Computed values

Task: estimate the r2SCAN meta-GGA result for the (001) facet of O3SiZn in Pnma, orthorhombic (film thickness 9.6 Å).
Answer: ionization energy 7.1 eV

Task: estimate the DFT (PBEsol) result for a two-dimensional crystal of Bi2Sb2Sc2Te9.
Answer: ionization energy 5.1 eV

Q: What does mBEEF give for the (11-20) facet of AgSe2Y in P-3m1, trigonal (film thickness 8.0 Å)?
A: The ionization energy is 5.7 eV.

Task: estimate the HISS result for the (100) facet of AsCaLi in P4/nmm, tetragonal (film thickness 10.5 Å) (remark: doubtful: the cell, or its vacuum, may be too small for this result).
Answer: ionization energy 3.3 eV

Task: estimate the LDA+U result for the (010) facet of CdF4Ni in Cmmm, orthorhombic (film thickness 10.4 Å).
Answer: ionization energy 7.7 eV

Task: estimate the WC result for the (001) facet of LiLuS2 in I41/amd, tetragonal (film thickness 8.1 Å).
Answer: ionization energy 5.0 eV

Q: What does r2SCAN+rVV10 give for the (11-20) facet of F6LiRbRu in P312, trigonal (film thickness 10.6 Å)?
A: The ionization energy is 6.1 eV.

Task: estimate the r2SCAN+D3(BJ)-ATM result for the (11-20) facet of CuF6LiNa in P312, trigonal (film thickness 7.5 Å).
Answer: ionization energy 8.2 eV

Q: What does DFT (PBEsol) give for the (100) facet of ordered InAs0.8Sb0.2 in Imm2, orthorhombic (film thickness 6.6 Å)?
A: The ionization energy is 4.9 eV.

Task: estimate the HSE06 hybrid DFT result for the (010) facet of Se3Ta2 in P21/m, monoclinic (film thickness 10.1 Å).
Answer: ionization energy 4.8 eV

Q: What does rev-vdW-DF2 give for Bi incorporated on the Se sublattice in a sheet of MgPSe3 (site fraction 1/24) (remark: doubtful)?
A: The ionization energy is 5.4 eV.

Task: estimate the r2SCAN+D3(BJ)-ATM result for a two-dimensional crystal of AsNbO4 in P-1, triclinic (2-layer-thick film).
Answer: ionization energy 6.6 eV

Q: What does r2SCAN meta-GGA give for the (11-20) facet of MgPb2S2Se in P-3m1, trigonal (film thickness 8.1 Å)?
A: The ionization energy is 5.1 eV.

Task: estimate the MS1 result for a two-dimensional crystal of Bi3Ga2SbTe9 in Cm, monoclinic (2-layer-thick film) (remark: doubtful).
Answer: ionization energy 4.9 eV

Q: What does r2SCAN+D3(BJ)-ATM give for the (100) facet of CuOSeY in P4/nmm, tetragonal (film thickness 9.6 Å)?
A: The ionization energy is 3.7 eV.

Q: What does HSE06 hybrid DFT give for the (001) facet of AlN7Sc6 in C2/m, monoclinic (film thickness 13.8 Å)?
A: The ionization energy is 4.2 eV.